According to DFT-HSE06, In₃Mg₂Pd₄ (P3̄m1) (remark: doubtful: it includes the strain energy of another functional's geometry) has a ΔHf of -0.7 eV/atom.
According to DFT-r2SCAN, a neutral F interstitial in SnTe (P-3m1) (36-atom cell, Te-rich) (remark: doubtful) has a formation energy of -3.0 eV.